First-principles data

CH3C(CH)OH* → CH2C(CH)OH* + H* on Rh(111)
functional: rev-vdW-DF2
remark: not checked against measurements
reaction energy relative to isolated adsorbed species, without coadsorbate interactions: -0.16 eV